Simulation summary

When Si substituting for Al (5-fold site) in La2Zn5Al3 (C222) (1 in 9) is calculated with DFT (r2SCAN), the a-axis length is 6.110 angstrom, the unit-cell edge length b is 6.109 angstrom, the c is 10.58 angstrom, the ⟨dNN⟩ (dopant site, 5-fold coordination) is 2.558 angstrom and the change in cell volume per atom is -0.827 %.
We ran DFT (PBEsol) on substitutional zirconium on the platinum site in 1T-platinum ditelluride (1 in every 9 substituted) and found that its a-axis length is 4.025 angstrom, its c is 5.376 angstrom, its ⟨dNN⟩ (dopant site, 6-fold coordination) is 2.844 angstrom and its change in cell volume per atom is 2.751 %.
When substitutional zinc on the gold site (next to 10 Mg) in Mg₅Au₃ (No. 140) (16.7% Zn doping) is calculated with DFT (r2SCAN), the a-axis length is 10.60 angstrom, the c is 5.364 angstrom, the ⟨dNN⟩ (dopant site, 10-fold coordination) is 2.939 angstrom and the change in cell volume per atom is 0.528 %.
When GeSi₁₁ (No. 157) is calculated with DFT (r2SCAN), the a-axis length is 6.661 angstrom and the c is 6.357 angstrom.
We ran DFT (r2SCAN) on substitutional tungsten on the copper site in chalcopyrite CuBSe₂ (1 in every 8 substituted) and found that its a-axis length is 5.311 angstrom, its c is 9.715 angstrom, its ⟨dNN⟩ (dopant site, 4-fold coordination) is 2.412 angstrom and its change in cell volume per atom is 1.254 %.
We ran rVV10 on arsenic tritelluride (As₂Te₃) (No. 2) and found that its a-axis length is 4.156 angstrom, its unit-cell edge length b is 4.159 angstrom and its c is 10.19 angstrom.
We ran DFT (r2SCAN) on Zn substituting for Co (11-fold site) in MnCo5Ge3 (P63/mcm) (1 in 20) (remark: not the ground state) and found that its a-axis length is 7.016 angstrom and its ⟨dNN⟩ (dopant site, 11-fold coordination) is 2.581 angstrom.
When Ga substituting for In (next to 2 S) in Ba5In4S7Te4 (Imm2) (1 in 8) is calculated with hybrid DFT (HSE06), the a-axis length is 4.386 angstrom, the unit-cell edge length b is 39.44 angstrom, the c is 7.397 angstrom, the ⟨dNN⟩ (dopant site, 2-fold coordination) is 2.254 angstrom and the change in cell volume per atom is -0.779 %.
We ran DFT (r2SCAN) on substitutional indium on the cadmium site in ordered Cd₀.₅Zn₀.₅O (No. 65) (1 in every 8 substituted) and found that its a-axis length is 7.903 angstrom, its unit-cell edge length b is 8.671 angstrom, its c is 3.401 angstrom, its ⟨dNN⟩ (dopant site, 4-fold coordination) is 2.087 angstrom and its change in cell volume per atom is 0.182 %.
When substitutional phosphorus on the germanium site (site 2 of 8) in Ge₂Si (No. 1) (1 in every 16 substituted) is calculated with DFT (r2SCAN), the a-axis length is 3.982 angstrom, the unit-cell edge length b is 6.431 angstrom, the c is 10.32 angstrom, the ⟨dNN⟩ (dopant site, 4-fold coordination) is 2.372 angstrom and the change in cell volume per atom is -0.810 %.
We ran hybrid DFT (HSE06) on substitutional nitrogen on the oxygen site (next to 2 Cu) in YCuO₃ (No. 57) (1 in every 24 substituted) and found that its a-axis length is 3.740 angstrom, its unit-cell edge length b is 12.29 angstrom, its c is 5.268 angstrom, its ⟨dNN⟩ (dopant site, 2-fold coordination) is 1.816 angstrom and its change in cell volume per atom is 0.597 %.
When substitutional sodium on the calcium site (site 2 of 3) in Ca₃Gd₄O₉ (No. 146) (1 in every 6 substituted) is calculated with DFT (PBEsol), the a-axis length is 5.808 angstrom, the c is 25.11 angstrom, the ⟨dNN⟩ (dopant site, 3-fold coordination) is 2.405 angstrom and the change in cell volume per atom is -0.380 %.
We ran DFT (r2SCAN) on W substituting for V (site 1 of 7) in V15Mn (Cmmm) (1 in 30) and found that its a-axis length is 5.942 angstrom, its unit-cell edge length b is 8.399 angstrom, its c is 8.406 angstrom, its ⟨dNN⟩ (dopant site, 8-fold coordination) is 2.615 angstrom and its change in cell volume per atom is 0.638 %.
When BaRh₃Ge₂ (No. 191) is calculated with DFT (r2SCAN), the a-axis length is 5.872 angstrom and the c is 3.675 angstrom.
When NaCrF₆ (No. 225) is calculated with DFT (r2SCAN), the a-axis length is 8.063 angstrom.
We ran DFT (r2SCAN) on substitutional vanadium on the tin site in D019 Ti₃Sn (1 in every 6 substituted) and found that its a-axis length is 5.859 angstrom, its c is 4.743 angstrom, its ⟨dNN⟩ (dopant site, 12-fold coordination) is 2.836 angstrom and its change in cell volume per atom is -1.145 %.